BaMnPtO6 (P312), (11-20) surface, 5.1 Å film | r²SCAN | ionization potential 6.4 eV
F₇In₃Se (No. 156), sheet, 1-layer slab | r2SCAN+D3(BJ) (remark: doubtful) | ionization potential 7.8 eV
(110)-oriented Al₂CO surface (No. 122), film thickness 7.8 Å | HSE06 | ionization potential 5.4 eV
(112̄0)-oriented BaO₃Pd surface (No. 186), film thickness 11.3 Å | mBEEF | ionization potential 5.2 eV
(010)-oriented Cu₂O₃ surface (No. 43), film thickness 8.9 Å | HISS | ionization potential 8.5 eV
KLuO2 (P63/mmc), (11-20) surface, 8.4 Å film | HISS+SOC | ionization potential 4.3 eV
RbNaMgO2 (C2/c), (001) surface, 9.3 Å film | PBEsol | ionization potential 3.5 eV
(010)-oriented Mg₃SeTe₂ surface (No. 9), film thickness 20.0 Å | HSEsol | ionization potential 6.3 eV
O₃SrTc, (110) film, film thickness ~10 Å, plane indexed on the ordered lattice, S replacing the outermost O atoms | PBEsol | ionization potential 4.4 eV
(112̄0)-oriented CdMgTe₂ surface (No. 160), film thickness 4.6 Å | r²SCAN | ionization potential 5.9 eV
PbS₂Sn, (10-10) film, ~8 Å thick ({211} of the parent cubic lattice), outermost Pb replaced by Zn | r²SCAN | ionization potential 4.8 eV
(112̄0)-oriented GeHgSe surface (No. 156), film thickness 5.9 Å | HSE06 (remark: doubtful: this k-mesh is coarse for a metal) | ionization potential 4.5 eV
MoS₃TeW (No. 8), sheet, 2-layer slab | HSE06@PBE (remark: doubtful) | ionization potential 6.0 eV
(100)-oriented Bi₂Ca₃HNa surface (No. 71), film thickness 9.2 Å | LDA | ionization potential 3.0 eV
WMo2S5Te, sheet | HISS (remark: doubtful) | ionization potential 5.7 eV
(112̄0)-oriented Ga₄HgSb₄Te surface (No. 160), film thickness 8.7 Å | HSEsol | ionization potential 5.1 eV